Calculated properties

* H in W doped with 1000 ppm Ir at T = 300 °C: LDA binding energy of the trapping center 0.357 eV, log10 D_eff (D_eff in m²/s) -8.876, log10 of the apparent solubility constant in mol/(m³ Pa^(1/2)) -5.87, log₁₀ of the gas permeability in mol/(m·s·Pa^(1/2)) -14.74